rev-vdW-DF2 predicts that the band of the Si-O stretch of OH bonded to Si and Zn (one mode per cell) at the reacting site before the step Zn-O-H* + HfCl4 → Zn-O-HfCl3* + HCl (earlier: ZnMe2 binds at O-H and loses Me as CH4, then H2O replaces the grafted group's Me with OH, releasing CH4) on Q³ α-cristobalite SiO2(101) surface (4.9 SiOH nm⁻²) (cell area 1.6 nm²) (remark: not checked against measurements) has an IR intensity per cell with the field normal to the surface of 25 km/mol.

RPBE predicts that an adsorbed silicon atom on the Si-terminated surface of (001)-oriented C11b WSi2 (lowest-energy termination, no surface reconstruction) (remark: not checked against measurements; this ideal face wouldn't be stable in equilibrium; may not be converged with the cell's size) has an effective formation energy at 300 °C relative to the stoichiometric bulk crystal of -1.06 eV.